We ran r2SCAN on an O atom (bonded to 4 In; 3.54 Å from the defect) at an O vacancy (charge 0; the missing O was bonded to 1 In, 1 Ga and 1 Zn; nearest metals Ga at 1.5 Å, In at 1.9 Å, Zn at 3.0 Å, Zn at 3.4 Å and Zn at 3.7 Å) in amorphous InGaZnO4 of low density (5.24 g/cm³) (remark: such values missed their lab check; a learned potential made the glass) and found that its C_Q(¹⁷O) is 2.03 MHz and its EFG tensor asymmetry is 0.35.